DFT results

OsAl in Pm-3m, interstitial F, most stable site, F next to 2 Al and 2 Os
functional: r2SCAN meta-GGA
QTAIM atomic charge q(F): -0.94 e
fluorine atomic volume V from Bader partitioning: 8.4 Å³

gaseous Zr(allyl)Cl3
functional: PBE0-D3(BJ)
magnitude of the dipole moment: 3.65 D
HOMO energy level: -7.28 eV
computed ε_LUMO − ε_HOMO: 4.56 eV
zero-point vibrational energy: 192.4 kJ/mol
absolute entropy at 298 K (standard state): 431 J/(mol K)
harmonic IR peak position of the most intense band: 893 cm-1